Simulation summary

crystal; space group; system; method; electron affinity [eV]
Hf2SSe3; Pmn2_1; two-dimensional crystal, 1-layer slab; rVV10; 5.12
LiCl (lithium chloride); -; film, in (110) orientation,, approximately 12 Å thick, with Na on the outermost Li sites; DFT-PBEsol; 1.90
CsAsH; C2/m; (010) surface, 11.3 Å film; DFT-r2SCAN; 1.36
(11-20) In2Al2BAs5 surface; R3m; 8.0 Å slab; DFT-r2SCAN; 3.97
Ga4AlPSb4; R3m; (11-20) surface, 4.2 Å film; DFT-r2SCAN; 3.75
(001) SiSn surface; P4_322; film thickness: 7.4 Å, termination: H; MS-B86bl; 3.43
(100) AgBiSF2 surface; Cmcm; 7.6 Å slab; WC; 3.39
(11-20) Ga4NP2Sb surface; P3m1; 5.7 Å slab; DFT-PBEsol; 4.39
(100) Ba4SbTe2Br surface; I4/mmm; 10.3 Å slab; SCAN; 2.30
TlF (thallium fluoride); -; film, in (010) orientation,, approximately 9 Å thick, with In on the outermost Tl sites; DFT-r2SCAN; 3.06
NaHF2 (sodium bifluoride); Pnnm; (001) slab, 8.6 Å slab; DFT-HSE06; 1.01
CsReF6; R-3; (11-20) surface, 4.0 Å film; DFT-PBEsol; 5.21